| Crystal | System | Theory | Remark | Result |
|---|---|---|---|---|
| AlMe2(OiPr) adsorbed on bare Si(100), with buckled dimers (p(2×2)) | adsorbed without dissociation, 0.85/nm² | r²SCAN+rVV10 | at best metastable, as a reacted form is lower in r2SCAN+rVV10 | shortest Al(adsorbate)-Si(surface) bond length 2.51 Å; shortest O(adsorbate)-Si(surface) bond length 1.75 Å; largest adsorption-induced change in Al-O bond length 0.229 Å; largest adsorption-induced change in C-O bond length 0.062 Å; largest adsorption-induced change in Al-C bond length 0.017 Å |
| AlH3(NMe3) adsorbed on bare NiSi(010), in the setting Pnma, whose b is the shortest axis | adsorbed without dissociation, 0.89/nm² | r²SCAN+rVV10 | the thin slab distorts; the surface is metastable, as it has a lower form; at best metastable, as a reacted form is lower in r2SCAN+rVV10 | shortest Al(adsorbate)-Si(surface) bond length 2.65 Å; shortest Al(adsorbate)-Ni(surface) bond length 2.30 Å; shortest H(adsorbate)-Si(surface) bond length 1.64 Å; shortest H(adsorbate)-Ni(surface) bond length 1.60 Å; largest adsorption-induced change in Al-H bond length 0.184 Å; largest adsorption-induced change in Al-N bond length -0.033 Å |